DFT results

AlCr(BO3)2 (R-3, No. 148), (10-14) surface
functional: DFT-r2SCAN
surface energy: 1.13 J/m2